Computed values

1. the reaction Ru(acac)2(CO)2* → Ru(acac)(CO)2* + acac* on Ru(0001) precovered with 3.8 NH per nm², 1.59 nm² cell, acac: acetylacetonate: RPBE//rev-vdW-DF2 (remark: DFT didn't follow the whole path; the clean surface's value is doubtful) difference in gas-referenced transition-state energy between the covered and clean surfaces (covered − clean) 0.64 eV
2. dissociation of adsorbed TaI<sub>5</sub> into TaI<sub>4</sub>* and I* on Al-terminated Al<sub>3</sub>Ta(110) bearing 7.2 CH<sub>3</sub> per nm², 1.4 nm² surface supercell: optB88-vdW//rev-vdW-DF2 (remark: the same calculation in rev-vdW-DF2 missed its lab check on clean surfaces' barriers; the layer has a lower arrangement that the search missed; the layer rearranges into a higher form than its reference, and a lower one may exist; only an estimate, as no saddle converged; it binds differently on the clean surface) difference in gas-referenced transition-state energy between the covered and clean surfaces (covered − clean) 1.99 eV
3. dissociation of adsorbed N<sub>2</sub>O into adsorbed N<sub>2</sub> and O on O-precovered Rh(111) (9.9 O atoms per nm²), 1.01 nm² surface supercell: r2SCAN+rVV10//rev-vdW-DF2 (remark: the same calculation in rev-vdW-DF2 missed its lab check on clean surfaces' barriers; the barrier may be far too high, as the path may not begin at the reactant's lowest pose; the layer rearranges into a higher form than its reference, and a lower one may exist; the search may have missed a lower arrangement of the layer; the slab's lower magnetic state isn't used; it binds differently on the clean surface) difference in gas-referenced transition-state energy between the covered and clean surfaces (covered − clean) 1.31 eV
4. the reaction Ti(N(CH3)2)2Cl2* → Ti(N(CH3)2)2Cl* + Cl* on Si-terminated C54-TiSi2(111) precovered with 5.1 I per nm², 1.36 nm² cell: r2SCAN+rVV10//rev-vdW-DF2 (remark: the same calculation in rev-vdW-DF2 missed its lab check on clean surfaces' barriers; the barrier may be too high, as the path starts above the reactants' lowest state; the layer rearranges into a higher form than its reference, and a lower one may exist; it binds differently on the clean surface) difference in gas-referenced transition-state energy between the covered and clean surfaces (covered − clean) 0.60 eV
5. ALD surface step Ir(CH<sub>2</sub>CHCH<sub>2</sub>)<sub>3</sub>* + O* → Ir(CH<sub>2</sub>CHCH<sub>2</sub>)<sub>2</sub>(CH<sub>2</sub>CCH<sub>2</sub>)* + OH* on Ir(211) with 7.7 nm⁻² of preadsorbed O, 1.82 nm² surface supercell: r2SCAN+rVV10//rev-vdW-DF2 (remark: the same calculation in rev-vdW-DF2 missed its lab check on clean surfaces' barriers; the surface itself rearranges; the layer rearranges into a higher form than its reference, and a lower one may exist; it binds differently on the clean surface; the clean surface's cell may differ in width) difference in gas-referenced transition-state energy between the covered and clean surfaces (covered − clean) 2.59 eV
6. the reaction Si3H8* → SiH3SiH2SiH2* + H* on Si-terminated NiSi2(111) precovered with 15.6 Ni per nm², 1.15 nm² cell: RPBE//rev-vdW-DF2 (remark: it binds differently on the clean surface) difference in gas-referenced transition-state energy between the covered and clean surfaces (covered − clean) -2.71 eV
7. the reaction Mo(acac)3* → Mo(acac)2* + acac* on Mo(110) precovered with 4.6 CH3 per nm², 1.75 nm² cell, acac: acetylacetonate: RPBE//rev-vdW-DF2 (remark: it binds differently on the clean surface) difference in gas-referenced transition-state energy between the covered and clean surfaces (covered − clean) 4.00 eV
8. dissociation of adsorbed SiHCl<sub>3</sub> into SiHCl<sub>2</sub>* and Cl* on Si-terminated Mo<sub>3</sub>Si(110) bearing 3.7 PF<sub>3</sub> per nm², 1.35 nm² surface supercell: rev-vdW-DF2 (remark: this method missed its lab check on clean surfaces' barriers; a lower path, on which other bonds change too, may exist; it binds differently on the clean surface; the clean surface's value is doubtful) difference in gas-referenced transition-state energy between the covered and clean surfaces (covered − clean) 0.59 eV
9. reaction AlH(CH3)2* → Al(CH3)2* + H* on Al-terminated θ-CuAl2(001) precovered with 2.2 dmap per nm², 1.83 nm² cell, dmap: 1-dimethylamino-2-propoxide: rev-vdW-DF2 (remark: this method missed its lab check on clean surfaces' barriers; the surface itself rearranges; it binds differently on the clean surface; the clean surface's cell may differ in width) difference in gas-referenced transition-state energy between the covered and clean surfaces (covered − clean) 0.25 eV
10. reaction Ni(CH2CHCH2)(Cp)* → Ni(CH2CHCH)(Cp)* + H* on Al/Ni-terminated NiAl(110) precovered with 12.8 Al per nm², 0.94 nm² surface supercell: rev-vdW-DF2 (remark: this method missed its lab check on clean surfaces' barriers; the surface itself rearranges; the clean surface was searched harder than the layer; it binds differently on the clean surface) difference in gas-referenced transition-state energy between the covered and clean surfaces (covered − clean) -1.37 eV
11. reaction SiH2Cl2* → SiH2Cl* + Cl* on Si-terminated IrSi(011) (axes b < a < c) precovered with 2.5 CH2CHCH2 per nm², 1.57 nm² surface supercell: RPBE//rev-vdW-DF2 (remark: DFT didn't follow the whole path; the clean surface's value is doubtful) difference in gas-referenced transition-state energy between the covered and clean surfaces (covered − clean) 1.16 eV
12. the reaction Al(N(CH3)2)3* → Al(N(CH3)2)2* + N(CH3)2* on Al-terminated RuAl(100) precovered with 16.1 O per nm², 1.61 nm² cell: rev-vdW-DF2 (remark: this method missed its lab check on clean surfaces' barriers; the surface itself rearranges; counts from the reactant's rearranged layer; the top may be too high, as its layer is in a higher form than the reactant's; may include a further rebuilding of the surface; only an estimate, as no saddle converged) difference in gas-referenced transition-state energy between the covered and clean surfaces (covered − clean) 0.47 eV